We ran r2SCAN on monoclinic Hf₂Rh₂BiAs in #6 and found that its mean Bader charge (Hf) is 1.71 e, its mean Bader charge (Rh) is -1.23 e, its mean Bader charge (Bi) is -0.31 e and its mean Bader charge (As) is -0.65 e. We ran r2SCAN+U on orthorhombic Y₂VO₅ in #19 and found that its nearest neighbours (V–O) is 1.77 Å and its nearest neighbours (Y–O) is 2.20 Å. We ran r2SCAN on cubic PdAg₇ in #225 and found that its mean Bader basin volume (Pd) is 17.7 Å³ and its mean Bader basin volume (Ag) is 16.8 Å³. We ran r2SCAN on orthorhombic Sc₄AsS₂ in #63 and found that its states at the Fermi level per eV per atom of its element (Sc 3d) is 0.82, its states at the Fermi level per eV per atom of its element (As 4s) is 0.007, its states at the Fermi level per eV per atom of its element (As 4p) is 0.038 and its states at the Fermi level per eV per atom of its element (S 3p) is 0.047. We ran r2SCAN on Sc4CoNi2Rh in R-3m and found that its magnetisation is 0.15 T and its spin polarisation at Fermi level is -6 %. We ran r2SCAN+U on Fr2KCrF6 in Fm-3m and found that its other spins edge below the valence band top is 2.21 eV and its other spins edge above the conduction band bottom is 0.86 eV. When orthorhombic NbCoAs₂ in #62 is calculated with r2SCAN, the states at the Fermi level is 0.50 per eV per atom. We ran r2SCAN on tetragonal La₅Ag₄Zn in #123 and found that its reflectance (450 nm) is 49 %, its reflectance (550 nm) is 55 %, its reflectance (633 nm) is 55 % and its reflectance (650 nm) is 56 %. When cubic LiTaIrAl in #216 is calculated with r2SCAN, the cohesive energy with spin-orbit coupling is 5.53 eV/atom. We ran r2SCAN on orthorhombic Co₅Ni₆Pd in #65 and found that its states at the Fermi level per eV per atom of its element (Co 3d) is 0.79, its states at the Fermi level per eV per atom of its element (Ni 3d) is 0.53 and its states at the Fermi level per eV per atom of its element (Pd 4d) is 0.40. When orthorhombic LaCu₄Ge₂ in #65 is calculated with r2SCAN, the width of hyperbolic range is 0.00 eV and the mean interband ε2 from 800 to 2500 nm is 24. We ran r2SCAN on monoclinic Mo₂SbSe₂ in #11 and found that its electrons per atom (filled shells, Mo 4d) is 5.3, its band centre from the Fermi level (filled shells, Mo 4d) is -2.90 eV, its electrons per atom (filled shells, Sb 5s) is 1.6, its band centre from the Fermi level (filled shells, Sb 5s) is -9.63 eV, its electrons per atom (filled shells, Sb 5p) is 3.4 and its band centre from the Fermi level (filled shells, Sb 5p) is -3.19 eV. When hexagonal YRh₃Si₂ in #191 is calculated with r2SCAN, the mean interband ε2 from 800 to 2500 nm is 30. When orthorhombic MgPd₁₄Au in #38 is calculated with r2SCAN, the electrons per atom (filled shells, Pd 4d) is 9.3, the band centre from the Fermi level (filled shells, Pd 4d) is -2.49 eV, the electrons per atom (filled shells, Au 5d) is 9.7 and the band centre from the Fermi level (filled shells, Au 5d) is -4.37 eV. We ran r2SCAN on tetragonal Sc₄AsSe₃ in #139 and found that its reflectance (450 nm) is 22 %, its reflectance (550 nm) is 13 %, its reflectance (633 nm) is 19 % and its reflectance (650 nm) is 24 %. When double perovskite Ba₂YReO₆ is calculated with r2SCAN, the absorption of a small sphere in water (400 to 700 nm) is 0.13 μm²/μm³ and the absorption of a small sphere in water (700 to 1350 nm) is 0.90 μm²/μm³.